First-principles data

hexagonal Ca6GaN5 (space group P6_3/mcm, No. 193)
functional: PBE
calculated smallest direct gap: 0.928 eV

rhombohedral La2FeAlO6 (space group R-3, No. 148), under biaxial strain of +0.5% in the (0001) plane
functional: PBEsol
remark: doubtful
largest spin moment on one atom: 0.880 μB

tetragonal MoSiC2 (space group P-4m2, No. 115)
functional: PBE+SOC
density of states within about 0.2 eV of the Fermi level: 0.691 states/eV per atom
mean Fermi velocity: 3.728 10⁵ m/s

hexagonal RbAlSiO4 (space group P6_3, No. 173)
functional: SevenNet-l3i5 (machine-learned potential)
lowest optical phonon at the zone centre (negative if imaginary): 63.67 cm⁻¹